First-principles data

We ran MACE-MPA-0 (machine-learned potential) on Nb8Al2C3N3 (P-3m1) and found that its shear modulus (Hill average) is 95.89 GPa, its Young's modulus (Hill average) is 252.1 GPa, its elastic constant C11 is 337.8 GPa, its elastic constant C12 is 156.4 GPa, its elastic constant C13 is 179.3 GPa and its elastic constant C33 is 335.7 GPa.